## Hg4Se3Te (space group R3m), -2.4% biaxial strain in the (11-20) plane
r2SCAN results
ε⊥ (normal to the (11-20) plane): 2.513 %

## GaIn3P3Sb (space group R3m)
MACE-MPA-0 (machine-learned potential) results
elastic stiffness constant C44: 23.76 GPa
ν_VRH: 0.312
empirically predicted hardness HV: 4.039 GPa
polycrystalline P-wave velocity: 4.527 km/s
transverse wave speed cT in a polycrystalline solid: 2.367 km/s
Debye temperature (elastic): 261.7 K

## BaMgTe2 (space group P4/mmm)
LDA results
remark: doubtful: the cell and its end members may not have kept one structure
enthalpy of mixing ΔH_mix from the Fm-3m end members BaTe and MgTe: 229.0 meV/atom

## ordered In0.5Al0.5Sb (space group R3m), uniaxial [11-20] strain of +1.6%
r2SCAN results
remark: without LO-TO splitting
highest optical phonon frequency at Γ: 318 1/cm

## AlAsGa4P4 (space group Imm2), (010)-plane biaxial strain: -1.6%
PBEsol results
atomic volume: 20.2 Å³ per atom

## Al2Mg2S3Te2 (space group P-3m1), at 3 GPa
HSE06+D3 results
cell parameter a: 3.860 Å
cell length c: 15.53 Å
mass per unit volume: 3.762 g cm⁻³
mean distance to the closest neighbouring atom: 2.391 Å
distance from tellurium to the closest atom in its first coordination shell: 2.588 Å
longest Te bond length in the first coordination shell: 2.588 Å

## Ag2MgSe4Si (space group I-42m), uniaxial [001] strain of -3%
PBEsol results
wavenumber of the lowest-lying optical phonon at the Brillouin zone centre (negative if imaginary): 30.22 1/cm

## Au2CrFePd8 (space group Fmmm)
HISS results
remark: not the ground state
magnetic moment: 0.66 μB per atom

## hexagonal MoP, +0.75% shear deformation between [11-20] and [1-100]
r2SCAN results
wavenumber of the lowest-lying optical phonon at the Brillouin zone centre (negative if imaginary): 397.3 1/cm
dimensionless electron–phonon coupling λel-ph: 0.281
electron mean free path at room temperature: 10.62 nm

## InAl3As2Sb2 (space group R3m), +3% biaxial strain in the (0001) plane, other dimensions held
r2SCAN results
remark: without LO-TO splitting
highest optical phonon frequency at Γ: 348 1/cm

## Si11Sn (space group P3m1)
r2SCAN results
remark: doubtful: two programs disagree under PBEsol
average κL at room temperature: 51.93 W/m-K
in-plane (⊥ c) lattice thermal conductivity at room temperature: 69.63 W/m-K
lattice thermal conductivity parallel to c (300 K): 16.54 W/m-K
average κL at room temperature (isotopically pure): 56.41 W/m-K

## AuCuPd2Sc2 (space group Amm2), in the Sc2Pd2AgAu lattice
HSE06 results
calculated energy band gap: 0.00 eV